Calculated properties

* bare Co(0001) surface, surface Co atom (bonded to H and 9 Co; level with the adsorbate-free surface's top heavy atom; one of 3 alike) beside adsorbed atomic H, areal coverage of 1.19 per square nanometer: PBEsol ΔSCF on r2SCAN+rVV10 geometries (remark: about the mean of a spin-split line) Co 2p3/2 BE shift from the substrate signal -0.16 eV
* bare CoSi2(111), ending in a Si-Co-Si trilayer, surface Co atom (bonded to 7 Si, and to Cl and Mo of the adsorbate; 0.4 Å below the adsorbate-free surface's top heavy atom) beside reacted MoCl5 (split into Cl3Mo (on Co and Si), Cl (on Co and Si) and Cl (on Si)), coverage 0.91 per nm²: PBEsol ΔSCF on r2SCAN+rVV10 geometries (remark: its lab check passed, but had no case like this; other products may be lower) Co 2p3/2 BE shift from the substrate signal -0.15 eV